First-principles data

DFT-HSE06 gives Pca2₁ Hf0.5Zr0.5O2 with Y on 6.25% and P on 6.25% of the cation sites (cell and ions relaxed to zero stress, single Hf14Zr14Y2P2O64 SQS cell, single-domain state, 1 along the long axis, 3 along P measured from the fluorite phase) (remark: not checked against measurements) a piezoelectric modulus e31 of -2.61 C/m², a piezoelectric modulus e32 of -2.55 C/m², a piezoelectric modulus e15 of -0.31 C/m² and a piezoelectric modulus e24 of 0.55 C/m².
DFT-HSE06 gives wurtzite GaN with Sr on 25% of the cation sites and Si on 25% of the cation sites (stress-free, one quasi-random Ga24Sr12Si12N48 cell, single domain) (remark: not checked against measurements) a piezoelectric modulus e31 of -0.58 C/m², a piezoelectric modulus e15 of 0.00 C/m² and an e31,f of -0.56 C/m².
DFT-r2SCAN gives ZrO2:Sc (Pca2₁, 12.5% cation-site substitution, 3.12% of O sites vacant for charge balance) (ε_biax = 0%, (111) film, one Zr28Sc4O62 SQS, monodomain, axes: 1 long, 3 along P (P = 0 in fluorite)) (remark: not checked against measurements; the polar phase is strongly distorted) a piezoelectric modulus e31 of 0.01 C/m², a piezoelectric modulus e32 of -1.53 C/m², a piezoelectric modulus e15 of -0.01 C/m² and a piezoelectric modulus e24 of 0.77 C/m².
r²SCAN+rVV10 predicts that polar orthorhombic (Pca21) Hf0.5Zr0.5O2 with Ga on 6.25% of the cation sites and P on 6.25% of the cation sites (stress-free, one quasi-random Hf14Zr14Ga2P2O64 cell, single domain, axis 1 the long one and 3 along the polarization as counted from fluorite) (remark: not checked against measurements) has a piezoelectric modulus e31 of -1.55 C/m², a piezoelectric modulus e32 of -1.51 C/m², a piezoelectric modulus e15 of -0.16 C/m² and a piezoelectric modulus e24 of 0.63 C/m².